Simulation summary

Crystal, Symmetry, System, Theory, WF [eV], expt.
Y₂MnIr₅B₂, "P4/mbm, No. 127", (2 0 1) slab, r2SCAN, 3.84, -
CoCuBe₂, "P4/mmm, No. 123", (1 1 1) slab, r2SCAN, 5.04, -
C15 LaNi₂, -, "(1 0 0) slab, nonmagnetic calculation", r2SCAN, 2.83, -
ScFeSi, "Pnma, No. 62", (1 0 1) slab, r2SCAN, 3.34, -
NaHf4GaPb2N2, P63/mmc, (0001) surface, r2SCAN, 2.79, -
CoPd, "P4/nmm, No. 129", (1 0 1) slab, r2SCAN, 4.65, -
L21 Co₂ZrAl, -, (3 3 1) slab, r2SCAN, 3.77, -
Ta2Te3, C2/m, (001) surface, rev-vdW-DF2, 4.83, -
MAB phase Mo₂AlB₂, "Cmmm, No. 65", (1 3 0) slab, LDA, 5.07, -
Ti₂WNi, "Fm3̄m, No. 225", "(1 1 0) slab, nonmagnetic calculation", r2SCAN, 4.47, -
Y₂SnSb, "R3̄m, No. 166", (101̄4) slab, r2SCAN, 4.25, -
GdRh3, R-3m, (10-14) surface, r2SCAN, 3.38, -
KGd₂H₂S₂, "P6₃/mmc, No. 194", (0001) slab, r2SCAN, 1.74, -
Ni₂TiSn, "P4/mmm, No. 123", "(1 1 0) slab, nonmagnetic calculation", r2SCAN, 4.23, -
Zr3CN2, P63/mmc, (10-12) surface, r2SCAN, 3.48, -
Ba₂ScIrO₃, "Cmcm, No. 63", (1 3 0) slab, r2SCAN, 2.57, -
Co₅NiPt₂, "P2/m, No. 10", (0 0 1) slab, r2SCAN, 4.90, -
Zr₃InN, "Cmcm, No. 63", (1 3 0) slab, r2SCAN, 3.74, -
DyPt3Si2, C2/m, (11-3) surface, r2SCAN, 4.49, -
HfZr2Ge, P42/n, (210) surface, PBEsol, 3.82, -
B1 zirconium nitride, -, (1 0 0) slab, r2SCAN, 2.10, ZrN (Fm-3m): work function = 3.9 eV
Ru₄ZnGeSi₃, "Cmcm, No. 63", (0 1 0) slab, r2SCAN, 4.00, -
alpha-NdIr₂Si₂, -, "(0 0 1) slab, alternate slab termination", r2SCAN, 2.55, -
Ta₅C₄H, "I4/m, No. 87", (0 0 1) slab, r2SCAN, 3.52, -
SrAl₃, "P6₃/mmc, No. 194", (101̄2) slab, r2SCAN, 3.00, -
BaIr₂P₂, "C2/c, No. 15", (1 0 1̄) slab, r2SCAN, 2.58, -
AgIrO₂, "R3̄m, No. 166", (0001) slab, r2SCAN, 4.67, -
molybdenum tetraboride, "P3̄m1, No. 164", (011̄1) slab, r2SCAN+rVV10, 5.42, -
YCdGaGe, P-3m1, (0001) surface, r2SCAN, 3.86, -
MgAg₃, "I4/mmm, No. 139", (1 1 1) slab, r2SCAN, 4.10, -
Ac3Cu4Ge4, Immm, (017) surface, r2SCAN, 3.49, -
LiTiTa₃N₅, "C2/m, No. 12", (1 5 0) slab, r2SCAN, 3.69, -